La₃Mg in Pm3̄m, (111) slab, 8.7 Å film / PBE / DOS within ~0.2 eV of E_F 1.362 states/eV per atom
Si₃C₂Ge in Imm2 / PBEsol / DOS within ~0.2 eV of E_F 0.131 states/eV per atom
WMoSi₂ in P3̄m1 / PW91 / DOS within ~0.2 eV of E_F 0.471 states/eV per atom / Fermi-surface average of v_F 3.313 10⁵ m/s
PdSi in P4/nmm / PBE / DOS within ~0.2 eV of E_F 0.252 states/eV per atom / Fermi-surface average of v_F 7.077 10⁵ m/s
manganosite (manganous oxide), (001) slab, 11.1 Å film / PBE (remark: not the ground state) / DOS within ~0.2 eV of E_F 0.337 states/eV per atom / degree of spin polarisation around E_F 37.48 % / max. atomic spin moment m_s 4.402 Bohr magnetons
fcc elemental tin, (111) slab, 10.9 Å film / PBEsol / DOS within ~0.2 eV of E_F 0.550 states/eV per atom
aluminium, (111) slab, 20.9 Å film / PBE / DOS within ~0.2 eV of E_F 0.371 states/eV per atom
TaNbN in P4/nmm, (100) surface, 7.9 Å film / PBE / DOS within ~0.2 eV of E_F 0.729 states/eV per atom
TaNbC₂ in R3̄m / PBEsol / DOS within ~0.2 eV of E_F 0.339 states/eV per atom / Fermi-surface average of v_F 7.490 10⁵ m/s
V₂HfTa₂C₅ in Imm2, (010) slab, 8.8 Å film / PBEsol / DOS within ~0.2 eV of E_F 0.434 states/eV per atom
HfSnS₂Se₂ in P2/m / PBE+D3(BJ) (remark: doubtful) / DOS within ~0.2 eV of E_F 0.146 states/eV per atom
4H-metallic silver, (0001) slab, 16.3 Å film / PBE+D2 / DOS within ~0.2 eV of E_F 0.290 states/eV per atom
CoCu in P6₃/mmc / PBE / DOS within ~0.2 eV of E_F 0.932 states/eV per atom / Fermi-surface average of v_F 3.481 10⁵ m/s / degree of spin polarisation around E_F -66.09 % / max. atomic spin moment m_s 1.699 Bohr magnetons
B1 indium mononitride, (110) slab, 8.2 Å film / PBEsol / DOS within ~0.2 eV of E_F 0.237 states/eV per atom
TaMo in Cmmm / PBEsol / DOS within ~0.2 eV of E_F 0.670 states/eV per atom / Fermi-surface average of v_F 6.936 10⁵ m/s
CoNi₂ in P3̄m1, (0001) slab, 18.0 Å film / vdW-DF / DOS within ~0.2 eV of E_F 1.234 states/eV per atom / degree of spin polarisation around E_F -75.01 % / max. atomic spin moment m_s 1.700 Bohr magnetons
Ni₂GeSi in P2₁/m, (010) slab, 3.4 Å film / PBE (remark: doubtful) / DOS within ~0.2 eV of E_F 0.319 states/eV per atom
HfSeTe in P3m1, sheet, 4 layers / LDA / DOS within ~0.2 eV of E_F 0.228 states/eV per atom
FeB-type hafnium monosilicide, (100) slab, 10.3 Å film / PBE / DOS within ~0.2 eV of E_F 0.511 states/eV per atom
NbAsP in C2/m / PBEsol / DOS within ~0.2 eV of E_F 0.128 states/eV per atom
TiFe in Pm-3m, (110) surface, 12.4 Å film / r²SCAN+rVV10 / DOS within ~0.2 eV of E_F 0.578 states/eV per atom
HfNi, (001) film, about 8 Å thick, with Zr for the outermost Hf / LDA / DOS within ~0.2 eV of E_F 0.852 states/eV per atom
W3Ge2Si4, (100) film, about 12 Å thick ({112} on the underlying tetragonal axes) / LDA / DOS within ~0.2 eV of E_F 0.418 states/eV per atom
GeAlAsSe in P4/mmm, (110) slab, 10.9 Å film / PBE / DOS within ~0.2 eV of E_F 0.215 states/eV per atom
Ta₂WSi₆, (001) film, about 13 Å thick ({0001} on the underlying hexagonal axes) / PBE / DOS within ~0.2 eV of E_F 0.580 states/eV per atom
Nb3CN2 in P-6m2, (11-20) surface, 6.0 Å film / PBE / DOS within ~0.2 eV of E_F 0.612 states/eV per atom
SnCu, (10-10) film, about 11 Å thick / LDA (remark: doubtful) / DOS within ~0.2 eV of E_F 0.469 states/eV per atom
alpha′-CoFe / LDA / DOS within ~0.2 eV of E_F 0.922 states/eV per atom / Fermi-surface average of v_F 3.464 10⁵ m/s / degree of spin polarisation around E_F -66.28 % / max. atomic spin moment m_s 2.632 Bohr magnetons [expt.: ordered moment = 3 μB (B2, for Fe, ordered alloy, approximate value, polarised neutron diffraction)]
rammelsbergite (NiAs2) in Pnnm, (001) surface, 5.4 Å film / PBEsol / DOS within ~0.2 eV of E_F 0.545 states/eV per atom
tungsten digermanide in I4/mmm, (001) slab, 4.1 Å film / r2SCAN / DOS within ~0.2 eV of E_F 1.069 states/eV per atom
CoNiIn2 in P4/mmm / PBE / DOS within ~0.2 eV of E_F 0.457 states/eV per atom / Fermi-surface average of v_F 5.540 10⁵ m/s / degree of spin polarisation around E_F -0.96 % / max. atomic spin moment m_s 0.771 Bohr magnetons
tetragonal tungsten silicide, (100) slab, 6.5 Å film / optB88-vdW / DOS within ~0.2 eV of E_F 0.711 states/eV per atom